Crystal & System & Theory & Remark & Result \\
\hline
clean Ru(0001) surface & (1-ethyl-1,4-cyclohexadiene)(ethylbenzene)ruthenium adsorbed on a full inhibitor layer of acetic acid (bound by AcOH → C2H3O2* + ½ H2; 7.6 per nm²), surface cell area 1.57 nm² & transition-state theory on optB88-vdW//r2SCAN+rVV10 & not checked against measurements; with estimated vibrations & log10 k_des (k_des in s⁻¹) for desorption of the intact molecule at 150 °C 12.3 \\
methylated amorphous SiO2 (a model of SiOCH), with 2.8 Si-CH3 and 1.4 OH per nm² & H2 adsorbed on a full inhibitor layer of hexamethyldisilazane (bound by SiMe3(NHSiMe3) + H* → SiC3H9* + SiC3H11N; 0.7 per nm²), 1.45 nm² cell & transition-state theory on r2SCAN+rVV10 & this method missed its lab check on layers' densities and losses; one patch of a glass that a learned potential made; the slab may have a lower form & log10 k_des (k_des in s⁻¹) for desorption of the intact molecule at 350 °C 13.0; log10 k_des (k_des in s⁻¹) for desorption of the intact molecule at 450 °C 12.9 \\
clean W(110) surface & Mo(CO)6 adsorbed on a full inhibitor layer of bis(dimethylamino)dimethylsilane (bound by SiMe2(NMe2)2 → SiC4H12N* + C2H6N*; 1.3 per nm²), surface cell area 1.48 nm² & transition-state theory on optB88-vdW//r2SCAN+rVV10 & not checked against measurements; it binds more strongly between the inhibitors; with estimated vibrations & log10 k_des (k_des in s⁻¹) for desorption of the intact molecule at 150 °C 11.2; log10 k_des (k_des in s⁻¹) for desorption of the intact molecule at 250 °C 12.2; log10 k_des (k_des in s⁻¹) for desorption of the intact molecule at 350 °C 12.9 \\
amorphous Si3N4 with 4.3 NH2 and 4.3 NH per nm², carrying the product of Ru(dmbd)(CO)3 → Ru(dmbd)(CO)2* + CO & H2 adsorbed, 1.16 nm² cell & transition-state theory on rev-vdW-DF2//r2SCAN+rVV10 & not checked against measurements; one patch of a glass that a learned potential made; the slab has a lower form & log10 k_des (k_des in s⁻¹) for desorption of the intact molecule at 450 °C 13.2 \\